Formula  Space group  Case  Method  Remark  Result
gas-phase metathesis MoF6 + Al(N(CH3)2)3 → Mo(N(CH3)2)F5 + Al(N(CH3)2)2F  -  -  transition-state theory with Eckart tunneling on PBE0-D3(BJ)//ωB97X-D3(BJ)  not checked against measurements; overstated, as the saddle lies below the reactants  log10 of the rate constant in cm³ molecule⁻¹ s⁻¹ (100 °C, high-pressure limit) -11.3; log10 of the rate constant in cm³ molecule⁻¹ s⁻¹ (200 °C, high-pressure limit) -12.0; log10 of the rate constant in cm³ molecule⁻¹ s⁻¹ (300 °C, high-pressure limit) -12.4; log10 of the rate constant in cm³ molecule⁻¹ s⁻¹ (400 °C, high-pressure limit) -12.7
wurtzite-structure AlN with 8.33% of its cation sites occupied by Er  -  stress-free, Al44Er4N48 SQS supercell, one configuration  HSE06  the same calculation in r2SCAN+rVV10 missed its lab check  electromechanical coupling kt² 9.2 %
Nb on Hf's site in a stack of monoclinic HfO2(010) between Mo(110) electrodes with 5.6 more O per nm²  -  3.2 Å from the electrode's outer plane at interface 1, in the monoclinic HfO2, at a site bonded to 7 O, 9.4×10¹³ per cm²  HSE06  one site in one model; only its sign was checked against measurements  shift of the electron barrier (positive if the effective work function rises) -0.20 eV
fluorosilicate glass (SiOF) with 7% F (modelled as Si36F8O68)  -  one H2O molecule, at one cell's bottleneck, in a ring of 11 Si and 11 O atoms, centred 1.96 Å from the nearest atom of the undisturbed glass, closest contact H to O 2.30 Å  PBE0-D3(BJ) on r2SCAN+rVV10 geometries  not checked against measurements; the glass is a bond-switching model  barrier to permeation (highest point of the easiest path through the glass, relative to the free gas) 0.06 eV; barrier to diffusion (highest point of the easiest path through the glass, relative to the lowest site) 0.48 eV
m-HfO2  -  complex of O-site N and a vacant O site, O site (4 × Hf, 2.14–2.25 Å), q = -1  r2SCAN  -  Bader charge of O (one atom 3.1 Å from the defect's centre) -1.35 e; Bader charge of Hf (one atom 3.2 Å from the defect's centre) 2.62 e; Bader charge of O (one atom 3.3 Å from the defect's centre) -1.31 e; Bader charge of Hf (one atom 3.3 Å from the defect's centre) 2.46 e; Bader charge of O (one atom 3.9 Å from the defect's centre) -1.37 e; Bader charge of O (one atom 4.0 Å from the defect's centre) -1.36 e
zb-GaN with 6.25% of the cations replaced by Ca and 2.08% of the N sites left vacant for charge compensation  -  stress-free, Ga45Ca3N47 SQS supercell, one configuration  HSE06 on r2SCAN+rVV10 geometries  this method missed its lab check  calculated band gap (counting any defect levels) 1.25 eV
model 3 of the SiO2/Si(001) interface  -  O atom (bonded to 2 Si at 1.61 to 1.68 Å with an angle of 131°; 3.1 Å from the defect's centre; 1.5 Å into the amorphous SiO2 from the interface) at a Si dangling bond (backed by three Si, a centre of the Pb family) (charge -1; 0.7 Å into the Si from the interface) in a stack  PBEsol ΔSCF on HSE06 geometries  atoms' shifts narrowly missed their lab check; one small model of the interface  core-level O 1s binding-energy shift (relative to the same atom without the defect) -0.61 eV; initial-state part of the O 1s shift (relative to the same atom without the defect) -0.56 eV; final-state (screening) part of the O 1s shift (relative to the same atom without the defect) -0.05 eV
dissociative electron ionisation of isolated RuH2F2 to RuH2F⁺ + F + 2e⁻ (cation rearranged)  -  -  r2SCAN-D4//ωB97X-D3(BJ)  not checked against measurements  thermochemical threshold energy at 0 K 13.56 eV
an O vacancy near the interface of amorphous Hf0.5Zr0.5O2 on amorphous SiO2  -  2.7 Å into the amorphous Hf0.5Zr0.5O2 from interface 1, at a site bonded to 2 Hf + 1 Zr  HSE06  one site in one model; a metastable level; the glass itself may hold the carrier; includes a wider rearrangement of the stack; not converged with the cell's size; this method missed its lab check; includes rebonding  vertical level above valence band of amorphous Hf0.5Zr0.5O2 (charge +1 to 0) 5.43 eV; relaxation energy after the vertical transition (charge +1 to 0) 1.11 eV; vertical level above valence band of amorphous Hf0.5Zr0.5O2 (charge 0 to +1) 3.15 eV; relaxation energy after the vertical transition (charge 0 to +1) 1.17 eV; mass-weighted displacement ΔQ between the charge states (+1/0) 29.1 amu^½ Å
Tl2PdSr  Cmcm  relaxed using the r2SCAN functional, a the shortest axis and b the longest  r2SCAN  -  ballistic conductance per area (across the (111) plane) 0.502 ×10¹⁵ S/m²
a regular In-O bond near the interface of amorphous SiO2 on amorphous InGaZnO4  -  1.8 Å into the amorphous InGaZnO4 from interface 1, total charge 0, reaction: among the atoms of In-O + HF, a step that breaks In-O, In-O, Zn-O, Zn-F, Zn-O and O-H and forms In-O, In-F, Zn-O, Zn-O and O-H  HSE06  one path at one site in one model; may include a change elsewhere in the stack; not checked against measurements  energy of the initial state relative to the neutral site alone and HF in the gas -0.05 eV; energy of the final state relative to the neutral site alone and HF in the gas -0.19 eV
conversion of CH3C(O)OOH and GeF3(SiH3) to CH3COOH and GeF3(OSiH3) in an aqueous medium  -  pure water as a continuum only, non-dissociated solutes at 1 mol/L  LC-ωPBE-D3(BJ)/SMD//B3LYP-D4  checked against only a few measurements  Gibbs energy of reaction at 25 °C -404.1 kJ/mol
polar Pca2₁ HfO2 containing Yb on 18.8% of cation sites together with compensating O-site vacancies on 4.69% of O sites  -  stress-free, Hf26Yb6O61 SQS supercell, one configuration  r2SCAN+rVV10  not checked against measurements; the polar phase is strongly distorted; a more distorted form of the stress-free polar phase is lower  mean optical permittivity 4.54
Al(CH3CH(CH2)CH3)2Cl adsorbed on Al/Ir-terminated IrAl(110)  -  -  optB88-vdW//rev-vdW-DF2  the same calculation in rev-vdW-DF2 missed its lab check on binding energies; an adsorbate has partly split  harmonic free energy of adsorption at 10 Pa (200 °C) -0.86 eV; harmonic free energy of adsorption at 10 Pa (300 °C) -0.55 eV; harmonic free energy of adsorption at 10 Pa (400 °C) -0.25 eV
an O vacancy with added Cl near the interface of amorphous HfO2 on amorphous In2O3  -  5.4 Å into the amorphous HfO2 from interface 1  r2SCAN  one site in one model; not checked against measurements  binding energy (positive if bound) relative to a free Cl atom (charge +1 before and after) 4.95 eV
gaseous BCl2(NH2)  -  name: aminodichloroborane  r2SCAN-D4//ωB97X-D3(BJ)  this method's mean absolute error is over its lab check's limit  vertical ionization energy 10.56 eV
(30-31)-twin boundary in WC-prototype TaN  -  -  RPBE  not checked against measurements; the cut leaves faces that lie above the crystal's plain ones  work of separation 3.13 J/m²
gallium zinc oxide (amorphous, 1 Ga per 2 Zn)  -  Zn atom (bonded to 4 O; 2.61 Å from the defect) at interstitial H (charge +1; as a hydroxyl; nearest metals Zn at 2.3 Å, Zn at 2.4 Å, Ga at 2.5 Å, Zn at 2.5 Å and Zn at 2.6 Å)  HSE06 on r2SCAN geometries  such values missed their lab check; a learned potential made the glass  quadrupole coupling C_Q of ⁶⁷Zn 16.8 MHz
Ni(111): AlH3(N(CH3)3)* -> AlH2(N(CH3)3)* + H*  -  -  optB88-vdW//rev-vdW-DF2  this method puts whole depositions too far uphill  reaction energy (each species adsorbed separately) -0.24 eV
Sc-doped wurtzite Zn0.67Mg0.33O with Sc on 4.17% of cation sites and charge-compensating vacancies on 2.08% of cation sites  -  fully relaxed, single Zn29Mg16Sc2O48 SQS, single domain  r2SCAN  not checked against measurements  piezoelectric constant e31 -0.53 C/m²; piezoelectric constant e15 -0.40 C/m²; piezoelectric constant e31,f of a clamped film -1.77 C/m²
Ca/Ti co-substituted wurtzite GaN with cation-site fractions of 16.7% Ca and 16.7% Ti  -  (0001) film, +2% epitaxial strain, one Ga32Ca8Ti8N48 SQS supercell, single-domain state  PBEsol  the same calculation in r2SCAN+rVV10 missed its lab check  piezoelectric constant d33,f of a clamped film (along its normal) 7.74 pm/V
reaction Rh(CH2CHCH2)3* + O* → Rh(CH2CHCH2)2(CH2CHCH)* + OH* on Rh(111) precovered with 5.1 O per nm²  -  lateral cell area: 1.57 nm²  harmonic transition-state theory on optB88-vdW//rev-vdW-DF2  the same calculation in rev-vdW-DF2 missed its lab check on clean surfaces' barriers; may be too fast, as any rise to the separated fragments isn't counted  log10 of the forward rate constant in s⁻¹ (200 °C, per site at unit coverages) 6.6; log10 of the forward rate constant in s⁻¹ (300 °C, per site at unit coverages) 7.7; log10 of the forward rate constant in s⁻¹ (400 °C, per site at unit coverages) 8.4
wurtzite GaN with La on 16.7% of the cation sites  -  (0001) film at 0% biaxial strain, one quasi-random Ga40La8N48 cell  r2SCAN  not checked against measurements  static permittivity perpendicular to c (at fixed strain) 12.82; static permittivity along c (at fixed strain) 14.58
amorphous InGaZnO4  -  In atom (bonded to 6 O; 2.42 Å from the defect) at interstitial H (charge -1; as a hydroxyl; nearest metals Zn at 2.3 Å, In at 2.4 Å, Zn at 2.4 Å, Zn at 2.5 Å and Zn at 2.8 Å)  r2SCAN  such values missed their lab check, which had only other elements; a learned potential made the glass; it may ionize in a larger cell; metals trap two of the electrons, and in HSE06 such forms are almost never as stable as charge +1; includes a lasting rearrangement of the glass  quadrupole coupling C_Q of ¹¹⁵In -139 MHz; field-gradient asymmetry η 0.85